{"formula": "ordered Ge0.75Si0.25O2", "sg": "C2/m", "case": "neutral antisite Si on the Ge sublattice (site 2 of 2), 36-atom cell", "xc": "PBE", "calculated widest DOS gap near the Fermi level EF [eV]": 2.410, "calculated energy of the lowest unoccupied state relative to the highest occupied state [eV]": 2.410}